Simulation summary

r²SCAN gives BaLaMnS4 (space group Cmcm) a site moments (Mn) of 3.62 μB.